Calculated properties

[PBEsol] amorphous SiO2 with a surface OH density of 4.1 nm⁻², band of the antisymmetric C-H stretch of CH3 bonded to C (mixed with the antisymmetric C-H stretch of CH3 bonded to N; 3 modes per cell) at the reacting site before the step (O)2Hf(NEtMe)2* + H2O → (O)2Hf(NEtMe)(OH)* + HNEtMe (earlier: Hf(NEtMe)4 binds at O-H and loses NEtMe as HNEtMe, then the grafted group loses NEtMe as HNEtMe to another O-H), in-plane cell area of 1.5 nm² (remark: one small patch, and a learned potential made the glass): mean internuclear distance r of the bonds taking part in the stretch = 1.102 Å